Within ωB97X-D3(BJ), the post-reaction complex of the ligand exchange RhF6 + Ga(CH3)3 → Rh(CH3)F5 + Ga(CH3)2F in the gas phase (quartet PES) is found to have a distance between the Ga and F atoms that become bonded in the reaction of 1.76 Å and a Ga–F Mayer BO (bond made in the reaction) of 0.97.
One impact of a neutral 35 eV Ar atom on monolayer of WSe2 (incident along the normal, on a line that passes 0.51 Å from Se at the top and 1.48 Å from W 1.7 Å below the top, slab at 0 K, at the moment of the greatest force on the projectile) was studied in RPBE on r2SCAN geometries (remark: not checked against measurements; one trajectory, not a mean), where its system potential energy measured from that of the unperturbed target and the free projectile equals 21.95 eV.
An Y–vacancy defect pair (Y(Zr)–V(O)) in ordered Hf0.5Zr0.5O2 (space group Pc) (polar orthorhombic phase, Hf and Zr in alternate (001) planes, charge +2, spin 1/2, on the O site with 1 Hf and 2 Zr at a mean 2.11 Å, about C1 symmetry, nucleus: Hf with 7 O at 2.07 to 2.24 Å, 2.11 Å from the atom with the most spin) was studied in DD-PBE0 on HSE06 geometries, where its N↑ − N↓ in the atom's Voronoi cell equals -0.006 electrons.
Within r2SCAN+rVV10, the etch step (*Ge)(*Si)(*SiF)GeF + H(g) → (*Si)(*SiF)GeHF + *Ge• (H• breaking the Ge-Ge back bond) on Si0.5Ge0.5(100)(2×1) with two F per dimer (one on each atom) (at a site with one Ge that starts bonded to F at 1.75, Si at 2.40, Si at 2.47 and Ge at 2.43 Å, whose 2.43 Å bond breaks, 1.22 nm² cell) (remark: one random arrangement of the alloy) is found to have a zero-point energy correction to the reaction energy relative to the separated reactants of 0.19 eV.
Within transition-state theory on RPBE//r2SCAN+rVV10, the reaction SiCl4(g) → SiCl3* + Cl* (dissociative adsorption) at two top atoms that face each other across a trough (bare Si and bare Si) on Si(110) surface with its remaining dangling bonds terminated by H (1.25 nm² slab cell) (remark: r2SCAN+rVV10 missed its lab check on barriers) is found to have a log10 of the gas-surface reaction rate in s⁻¹ per free site at a reactant gas pressure of 1 Torr and 400 °C of -5.7, a log10 of the gas-surface reaction rate in s⁻¹ per free site at a reactant gas pressure of 1 Torr and 600 °C of -3.9, a log10 of the gas-surface reaction rate in s⁻¹ per free site at a reactant gas pressure of 1 Torr and 800 °C of -2.7 and a log10 of the gas-surface reaction rate in s⁻¹ per free site at a reactant gas pressure of 1 Torr and 1000 °C of -1.9.
the reaction SiHCl3* → SiCl3* + H* on Si-terminated PtSi(011) (axes b < a < c) precovered with 3.8 PF3 per nm² (simulation cell of 1.58 nm² in the surface plane) was studied in rev-vdW-DF2 (remark: the layer has a lower arrangement that the search missed), where its Si-H bond length in the transition state (breaking bond) equals 1.63 Å, its absolute value of the transition-state imaginary frequency, frozen slab equals 157 cm^-1, its Q_ads^TS (Bader, net) equals -0.21 e and its ZPE correction to the forward barrier equals -0.09 eV.
a fluorine adatom on niobium (110) was studied in GGA-PBEsol (remark: the same calculation in r2SCAN+rVV10 missed its lab check on barriers), where its lowest hopping diffusion barrier equals 0.214 eV.
Within HSE, S at the O position (S(O)) in beta-gallium oxide (space group C2/m) (charge +3, spin 1/2, on the O site with 3 Ga at a mean 1.91 Å, about C1 symmetry, nucleus: O with 3 Ga at 1.80 to 1.95 Å, 2.96 Å from the atom with the most spin) (remark: this charge is never the stable one) is found to have a PAW-sphere p spin population of the atom of 0.029 electrons.
A vacancy of Hf next to a vacancy of O in monoclinic HfO2 (space group P21/c) (on the O site with 3 Hf neighbours at a mean 2.08 Å, net spin 1 μB at charge +1 and 0 μB at charge 0) was studied in HISS (remark: such values missed their lab check), where its emission FWHM at 0 K for electron capture in charge state +1 equals 0.51 eV.
β-Ga2O3 (C2/m) with As on 4.17% of the Ga sites (1.6×10²¹ cm⁻³) (periodic array of neutral dopants, site beside 6 O, at the undoped r2SCAN lattice, site symmetry m, no spin-orbit coupling) was studied in r²SCAN (remark: not checked against measurements; another form is close in energy, and other methods may prefer it; the conduction band edge is ill-defined), where its energy shift on doping of the lowest component of the split conduction band minimum equals -1.615 eV, its spectral weight (split conduction band edge, lowest level) equals 26 %, its doping-induced shift of the second-lowest level of the split conduction band edge equals 0.399 eV and its spectral weight of the second-lowest sublevel of the split CBM equals 72 %.
fluorine substituting for oxygen in amorphous indium gallium zinc oxide (In:Ga:Zn = 4:1:1) was studied in HSE (remark: a learned potential made the glass; not checked against measurements; the sites that gave a value needn't be typical), where its standard deviation across sites of the reaction energy ΔE for V_O (q = +2) + ½F2 → filled vacancy (q = +1) at EF = E_CBM equals 0.34 eV.
Interstitial O (3.6 Å into the electrode from the electrode's outer plane; nearest its centre are O at 0.0 Å, W at 2.0 Å and W at 2.0 Å) in a stack of sandwich of non-crystalline SiO2 between tungsten (110) slabs enriched in oxygen by 1.8 atoms per nm² was studied in PBEsol on r2SCAN geometries (remark: atoms' shifts narrowly missed their lab check; one small model of the interface; the stack has a lower, rebuilt form), where its defect-induced initial-state W 4f core-level shift for one atom 3.3 Å from the defect center equals -0.01 eV, its initial-state ΔBE(W 4f) due to the defect (avg. of 2 atoms, 3.5 Å from defect center) equals 0.01 eV, its initial-state ΔBE(W 4f) due to the defect (avg. of 2 atoms, 3.6 Å from defect center) equals 0.01 eV, its initial-state ΔBE(W 4f) due to the defect (avg. of 2 atoms, 3.7 Å from defect center) equals -0.01 eV and its initial-state ΔBE(W 4f) due to the defect (avg. of 2 atoms, 3.8 Å from defect center) equals 0.02 eV.
The etch step PF3(g) → F (on 1 Ge) + PF2 (on 1 O) (PF3 breaking its P-F bond) on adsorbate-free rutile GeO2(110) (periodic slab with a lateral area of 1.07 nm²) was studied in r2SCAN+rVV10 (remark: sensitive to the slab's thickness; charges from the smooth valence density), where its Bader charge of the reacting Ge atom at the transition state equals 2.59 e, its Bader charge of the reacting O atom at the transition state equals -1.25 e, its Bader charge of the reacting P atom at the transition state equals 2.25 e and its Bader charge of the reacting F atom at the transition state equals -0.72 e.
A P–vacancy defect pair (P(Si)–V(N)) in β-silicon nitride (N site surrounded by 3 Si atoms averaging 1.74 Å away, m_tot(q = +1) = 1 μB, m_tot(q = 0) = 0 μB) was studied in r²SCAN (remark: one charge is never the lowest (negative U); such barriers missed their lab check, and real ones can be far lower), where its Marcus barrier for hole capture in charge state 0 equals 0.00 eV.
Migration of the Rh interstitial in hafnium diboride (HfB2) (space group P6/mmm) was studied in RPBE on r2SCAN geometries (remark: not checked against measurements), where its migration barrier within the (001) plane equals 3.08 eV, its upper-bound activation energy for migration in three dimensions equals 3.52 eV, its ΔE (true interstitial − most stable form, on a host atom's site) equals 2.73 eV and its diffusion barrier between interstitial sites, excluding paths that rest on a host atom's site equals 0.35 eV.
Hf solute at a Σ17 [001](410) symmetric tilt GB in fcc Cu (solute on the roomiest Cu site, 0.79 nm² of boundary per solute atom) was studied in r²SCAN (remark: this method missed its lab check), where its segregation energy relative to a substitutional site in bulk Cu (negative = favorable segregation) equals -1.56 eV.
Within LC-ωPBE-D3(BJ)/SMD//B3LYP-D4, the aqueous oxidation of the Si-H bond of SiF3-H by peracetic acid with HF (3 explicit H2O added, c(etchant) = 1 mol/L, etchant parts already associated, alternative path other than the lowest, multistep oxidation) (remark: this method missed its lab check) is found to have a Δ‡G at 25 °C (greatest increase from the reactants or any preceding local minimum) of 93.9 kJ/mol.
Within LAK on r2SCAN geometries, a Ga atom (bonded to 5 O; 3.17 Å from the defect) at an O vacancy holding two H (charge 0; as two H on metals; the missing O was bonded to 1 In and 2 Ga; nearest metals Ga at 1.6 Å, Ga at 2.1 Å, In at 2.4 Å, Ga at 3.2 Å and Ga at 3.6 Å) in In-Ga-O in the amorphous phase (In:Ga at. ratio 1:5) (remark: such values missed their lab check; a learned potential made the glass) is found to have a ⁷¹Ga quadrupolar coupling constant C_Q of -12.6 MHz.
Within LAK on r2SCAN geometries, an O atom (bonded to 2 Ga and 1 Zn at 1.83 to 2.01 Å) in amorphous In-Ga-Zn oxide (In:Ga:Zn = 1:3:2) (defect-free, quenched sample 6) (remark: such values missed their lab check; a learned potential made the glass) is found to have a C_Q(¹⁷O) of -3.57 MHz.
Within PBEsol on r2SCAN geometries, La_i in amorphous In2O3 (electron chemical potential at midgap) (remark: not checked against measurements; a learned potential made the glass) is found to have a stable charge state q of 3 e.
Within r2SCAN-D4//ωB97X-D3(BJ), the gas-phase addition OsO4 + GeH4 → OsO2(GeH3O)(OH) (remark: not checked against measurements) is found to have a ΔH_rxn at 298 K of -86.1 kJ/mol.
A Ti atom (in C12H21O2Ti; bonded to 2 O and 5 C, and to O of the surface) of the adsorbed product of the step O-H* + Ti(C5Me5)(OMe)3 → O-Ti(C5Me5)(OMe)2* + MeOH on TiO2(001) (anatase, hydroxylated, terminal OH at 4.7 nm⁻²) (0.78 nm⁻² coverage) was studied in PBEsol ΔSCF on r2SCAN+rVV10 geometries (remark: its lab check passed, but had no case like this; the real surface's full reconstruction is left out; the product may have lower forms; less sure for a transition metal in a compound), where its titanium 2p3/2 core-electron binding energy shift (ΔCEBE) from the same level in the substrate equals -1.34 eV.
antipolar orthorhombic (Pbca) HfO2 with Sc on 6.25% of the cation sites and compensating vacancies on 1.56% of the O sites (clamped to the polar phase's (111) plane at +2% biaxial strain, in its own lowest orientation, one quasi-random Hf30Sc2O63 cell) was studied in HSE06 on r2SCAN+rVV10 geometries (remark: not checked against measurements), where its calculated VBM–CBM gap (counting any defect levels) equals 5.08 eV.
Pd at the Zn position (Pd(Zn)) in wurtzite zinc oxide (charge +2, spin 1, about C3v symmetry, nucleus: O with 1 Pd at 2.00 Å and 3 Zn at 2.01 to 2.06 Å, 2.0 Å from the atom with the most spin, mean of 3 alike) was studied in HSE, where its a_iso(¹⁷O) equals -25.3 MHz, its electron–nuclear dipolar coupling constant T for ¹⁷O (A∥ = A_iso + 2T) equals -17.0 MHz, its eQV_zz/h at the ¹⁷O nucleus equals -6.02 MHz, its nuclear quadrupole coupling asymmetry η equals 0.64, its N↑ − N↓ in the atom's Voronoi cell equals 0.319 electrons and its Ns↑ − Ns↓ in the atom's PAW sphere equals 0.008 electrons.
Vanadium at the Al position in α-aluminum fluoride was studied in HSE (remark: less sure for a partly filled d or f shell; the carriers may be the host's own; a charge may not be stable; the host's gap may be too narrow; this method missed its lab check), where its transition level ε(2+/+) measured from the VBM equals 1.09 eV and its transition level ε(2+/+) measured down from the CBM equals 9.45 eV.
BHCl adsorbed on Rh(100) was studied in r2SCAN+rVV10//rev-vdW-DF2 (remark: the same calculation in rev-vdW-DF2 missed its lab check; some starts fell apart, so it may be short-lived), where its formation energy taking BH3(g), HCl(g) and H2(g) as reference states equals -3.01 eV.
Interstitial H (charge 0; as H on metal; nearest metals Zn at 1.7 Å, Zn at 1.8 Å, Zn at 1.9 Å, Zn at 2.8 Å and Zn at 3.5 Å) in Ga-Zn-O in the amorphous phase (Ga:Zn at. ratio 1:2) was studied in HSE (remark: not checked against measurements; a learned potential made the glass; the structure isn't a minimum in HSE06), where its energy relative to the mean of the two neighbouring charge states, positive if this form is never stable, counting only the hydride at -1 equals 1.97 eV.
The band of the antisymmetric C-H stretch of CH3 bonded to C (mixed with the antisymmetric C-H stretch of CH2 bonded to C and Zn; 3 modes per cell) at the reacting site after the step O-H* + ZnEt2 → O-ZnEt* + C2H6 on a-InGaZnO4 (6.9 OH/nm²) (lateral cell size 1.2 nm²) was studied in GGA-PBEsol (remark: one small patch, and a learned potential made the glass; the product may have lower forms), where its average length of the stretching bonds equals 1.105 Å.
An O atom (neighbours Ga at 1.84 Å (which has 5 O), Ga at 1.85 Å (4 O), In at 2.07 Å (6 O)) in amorphous In-Ga-Zn oxide (In:Ga:Zn = 2:3:1) (defect-free, quenched sample 6, 1 eV broadening, energy scale calibrated to ZnO's measured peak) was studied in r2SCAN with a full core hole (remark: such values missed their lab check; a learned potential made the glass), where its photon energy at which the O K-edge absorption cross section first reaches 0.25 Mb equals 532.46 eV, its O K-edge XAS intensity-weighted average energy (IWAE, 528–548 eV) equals 538.76 eV, its energy of the 1st of 4 peaks in the oxygen K-edge X-ray absorption spectrum equals 534.5 eV, its O K-edge XAS peak position (peak 2 of 4) equals 536.0 eV, its E_peak (O K-edge absorption, peak 3 of 4) equals 538.3 eV and its energy position of peak 4 of 4 in the O K-edge X-ray absorption near-edge structure equals 540.7 eV.
An N atom (bonded to 3 Si at 1.75 to 1.88 Å; 2.9 Å from the defect's centre; 2.0 Å into the amorphous Si4O5N2 from the interface) at an N vacancy (charge 0; spin moment 1 μB; 1.6 Å into the amorphous Si4O5N2 from the interface) in a stack of Si4O5N2-on-silicon system with (001) substrate orientation was studied in HSE06 ΔSCF (remark: atoms' shifts narrowly missed their lab check; one small model of the interface; the mean of any spin-split line; the carrier is trapped on other atoms nearby), where its N 1s core-level shift (CLS) referenced to the same atom in the defect-free cell equals 0.10 eV.
Within HSE06-D3(BJ) on r2SCAN+rVV10 geometries, one H2 molecule on free-standing monolayer 1H-MoSe2 with one Se vacancy in the upper face (remark: r2SCAN+rVV10 missed its lab check on the few such cases measured; one such state, which may not be the lowest) is found to have an energy relative to the free gas, dissociated and chemisorbed of -0.393 eV.
Al interstitial at the (11-21) twin boundary in WC-type TaN (1 solute atom per 0.66 nm²) was studied in r²SCAN (remark: not checked against measurements; the host has moments that may be an artifact), where its Δ(2γ_int) per solute atom in the Rice-Wang model, solute in the as-cleaved position (negative = embrittling) equals -3.31 eV, its change in work of separation per unit area (solute left in its as-cleaved position) equals -0.81 J m-2 and its interstitial free-surface segregation energy relative to bulk TaN, solute left where the cleavage places it (negative when bound) equals -9.02 eV.